Within r²SCAN, FeCo2InN (space group P4/mmm) (remark: doubtful) is found to have a bulk elastic modulus of 202 GPa. Within r²SCAN, ordered HgAlSe0.5Te1.5 (space group No. 5) is found to have a volumetric mass density of 6.215 g/cm³, an average nearest-neighbor distance ⟨d_NN⟩ of 2.622 Å, an a-axis lattice constant of 11.60 Å, a cell length b of 7.255 Å, a c-axis lattice parameter of 7.111 Å and a ∠(a, c) of the conventional cell of 125.1 °. La6SnPb2 (space group No. 38) (using the La6GePb2 cell parameters) was studied in PBEsol, where its N(E) within ~0.2 eV of E_F equals 0.987 states/eV per atom. Within PBEsol, Zr2BiAs (space group R-3m) is found to have a Debye temperature derived from elastic moduli of 289.9 K. Ni2AgIn4 (space group No. 166) was studied in r²SCAN, where its elastic tensor component C33 equals 120.4 GPa, its elastic tensor component C44 equals 35.76 GPa, its ν_H equals 0.347, its aggregate compressional wave velocity V_P equals 3.798 km/s, its transverse sound velocity v_t of the polycrystalline aggregate equals 1.838 km/s and its Debye temperature derived from elastic moduli equals 226.9 K. Within r²SCAN-L, Pd2Se3 (space group R-3m) is found to have a calculated band gap of 0.00 eV. TaHfW2 (space group Fm-3m) was studied in vdW-DF2, where its ΔH_f equals 0.03 eV/atom. Within PBEsol+DMFT, FeCoAl2 (space group No. 141) is found to have a maximum long-time d-shell magnetic moment in the paramagnetic phase of 0.469 μB, a largest instantaneous d-electron local moment of 1.661 μB and an effective mass enhancement of 1.560. rorisite (CaFCl) (space group P4/nmm) (+2.4% biaxial strain in the (001) plane) was studied in DD-r²SCANH, where its calculated lowest direct bandgap equals 9.240 eV. ZnPtSn (space group F-43m) was studied in HSE06, where its N(E) within ~0.2 eV of E_F equals 0.328 states/eV per atom, its mean Fermi speed equals 12.79 10⁵ m/s, its G_Hill equals 26.00 GPa, its Young's modulus (Voigt–Reuss–Hill average) equals 72.69 GPa, its elastic tensor component C11 equals 145.1 GPa and its elastic tensor component C12 equals 105.1 GPa. Within PBEsol, Cu3P2O8 (space group No. 2) (remark: not the ground state) is found to have a bulk elastic modulus of 63 GPa. Within PBEsol, ordered La4PtSeTe0.5S1.5 (space group No. 12) (-2.25% (100) biaxial strain) is found to have a calculated band gap of 0.00 eV. InSc2Al4N7 (space group R3m) (+2% biaxial strain in the (0001) plane, other dimensions held) was studied in r²SCAN, where its calculated lowest direct bandgap equals 1.964 eV. Within HSE06+D3, carbonyl sulfide (space group No. 160) (P = 4 GPa) is found to have a calculated lowest direct bandgap of 5.727 eV. Within r²SCAN+rVV10, HfZrPtTe6 (space group No. 156) is found to have a N(E) within ~0.2 eV of E_F of 0.228 states/eV per atom. La2Pt3ZnSn4 (space group P-4m2) (-1.5% biaxial strain in the (001) plane) was studied in PBEsol (remark: doubtful), where its elastic strain energy equals 1.943 meV/atom. ordered Cd0.4Hg0.4Zn0.2Se (space group No. 119) (uniaxial ε_[001] = +2%, ε_⊥ = 0) was studied in r²SCAN, where its elastic strain energy equals 2.111 meV/atom and its σ_uniaxial (tensile > 0) equals 1.321 GPa. Pt2P (space group No. 123) was studied in HSE12s, where its calculated band gap equals 0.00 eV. Ti2Ir4Ni2B (space group No. 139) was studied in LDA (remark: doubtful: it includes the strain energy of another functional's geometry), where its ΔH_f equals -0.63 eV/atom. Within PBEsol, AlYCu2 (space group No. 225) (using the AlYAg2 cell parameters) is found to have a N(E) within ~0.2 eV of E_F of 0.454 states/eV per atom, a mean Fermi speed of 6.010 10⁵ m/s, an elastic tensor component C11 of 74.86 GPa, an elastic tensor component C12 of 31.23 GPa and an elastic tensor component C44 of -28.95 GPa. AgAl4 (space group No. 166) (uniaxially strained by -3.6% along [1-100]) was studied in r²SCAN, where its N(E) within ~0.2 eV of E_F equals 0.289 states/eV per atom, its elastic strain energy equals 7.876 meV/atom and its σ_uniaxial (tensile > 0) equals -4.554 GPa. Within PBEsol+SOC, ordered Al4.5Ga1.5N (space group No. 164) is found to have a N(E) within ~0.4 eV of E_F of 0.340 states/eV per atom. Within HSE06, Ga2Al2NSb3 (space group P3m1) is found to have a N(E) within ~0.2 eV of E_F of 0.070 states/eV per atom. Within r²SCAN, SrSbS4 (space group No. 2) (+3% (001) biaxial strain) is found to have an a-axis lattice constant of 5.733 Å, a cell length b of 7.196 Å, a c-axis lattice parameter of 8.277 Å, a volumetric mass density of 3.461 g/cm³, an average nearest-neighbor distance ⟨d_NN⟩ of 2.429 Å and a shortest S–neighbor distance in the first coordination shell of 2.078 Å.